r2SCAN meta-GGA predicts that Ta₃Os (Fm3̄m) has a bulk modulus K of 260 GPa.
DFT (PBE) predicts that O3-lithium chromite has a bulk modulus K of 124 GPa. Experimentally, LiCrO2 (R-3m) has a bulk modulus of 161 GPa.
r2SCAN meta-GGA predicts that KLi₂YBi₂ (P3̄m1) has a bulk modulus K of 25 GPa.
r2SCAN meta-GGA predicts that Al₃SiO₆F (R3m) has a bulk modulus K of 148 GPa.
r2SCAN+rVV10 gives MnFeO₃(OH) (C2/m) a bulk modulus K of 200 GPa.
r2SCAN meta-GGA predicts that Tl₄U₃O₁₁ (C2/m) (no spin) has a bulk modulus K of 41 GPa.
r2SCAN meta-GGA predicts that TiCoB₃ (Imma) has a bulk modulus K of 278 GPa.
r2SCAN+rVV10 predicts that BaCaGe (Pnma) has a bulk modulus K of 34 GPa.
r2SCAN meta-GGA predicts that CrFeP (Pnma) has a bulk modulus K of 183 GPa.
r2SCAN+rVV10 gives Si₆C₈N₃F₁₅ (P3) a bulk modulus K of 56 GPa.
r2SCAN meta-GGA predicts that GdPd₃ (Pm3̄m) has a bulk modulus K of 135 GPa.
DFT (PBE) predicts that WIr (P4/mmm) has a bulk modulus K of 337 GPa.
DFT (PBE) predicts that Co₂MnS₆ (P2₁/c) has a bulk modulus K of 132 GPa.
r2SCAN meta-GGA gives LaAu2Ge2 (I4/mmm) a bulk modulus K of 100 GPa.
r2SCAN+rVV10 gives RbPb (I4₁/acd) a bulk modulus K of 13 GPa.
DFT (PBE) predicts that NaO (Cmce) has a bulk modulus K of 45 GPa.
r2SCAN meta-GGA predicts that orthorhombic perovskite barium cerium oxide (Pnma) has a bulk modulus K of 120 GPa.
r2SCAN meta-GGA predicts that TiNiB (Pnma) has a bulk modulus K of 231 GPa.
r2SCAN meta-GGA gives MnRuOsSb (F-43m) a bulk modulus K of 226 GPa.
r2SCAN+rVV10 predicts that Tl₂PoSe₄ (I4̄2d) has a bulk modulus K of 27 GPa.
DFT (PBE) gives jadeite (NaAlSi2O6) (C2/c) a bulk modulus K of 123 GPa. As measured, NaAlSi2O6 (C2/c) has a bulk modulus of 143 GPa (jadeite, 300 K).
r2SCAN+rVV10 gives TlCl₂ (P4/nbm) a bulk modulus K of 20 GPa.
r2SCAN meta-GGA gives ZrRu₆P₄ (P6̄m2) a bulk modulus K of 263 GPa.
DFT (PBE) gives MgBe₄BN₂ (R3̄m) a bulk modulus K of 165 GPa.
r2SCAN meta-GGA predicts that CaIr (Pm-3m) has a bulk modulus K of 95 GPa.
r2SCAN meta-GGA predicts that Li4OsO5 (I4/m) has a bulk modulus K of 91 GPa.
r2SCAN meta-GGA gives BeSi(PO₄)₂ (C2) a bulk modulus K of 24 GPa.
r2SCAN meta-GGA predicts that CsReN2S (Pbcm) has a bulk modulus K of 16 GPa.
r2SCAN meta-GGA predicts that Ni2AuIn4Ga (R-3m) has a bulk modulus K of 100 GPa.
DFT (PBE) predicts that CeNiAl₄ (Cmcm) has a bulk modulus K of 91 GPa.
r2SCAN+rVV10 predicts that dehydroxylated pyrophyllite (Al₂Si₄O₁₁) (P1̄) has a bulk modulus K of 57 GPa.
r2SCAN+rVV10 gives NiPtCl₆ (R3) a bulk modulus K of 24 GPa.